[r2SCAN meta-GGA] MgNi15Sn4 (P4/mmm): total spin moment M_spin with spin–orbit coupling (SOC) = 2.34 μB per formula unit
[r2SCAN meta-GGA] ordered LaGa0.8Al0.2 (P4/mmm): DOS at the Fermi level = 0.39 per eV per atom
[r2SCAN meta-GGA] Pb3Zn3PoO6(PO4)2 (P321): electric field gradient (EFG) Vzz at phosphorus nuclei = -1.79 ×10²¹ V/m², electric field gradient asymmetry η at the phosphorus nucleus = 0.00, electric field gradient (EFG) Vzz at polonium nuclei = 0.95 ×10²¹ V/m², electric field gradient asymmetry η at the polonium nucleus = 0.00
[r2SCAN+U+rVV10 shifted to the HSE06 gap] KTiSn2Cl8 (P2/m): refractive index nb at 589 nm = 2.02, RI at 589 nm (along a) = 2.05, refractive index nc at 589 nm = 2.08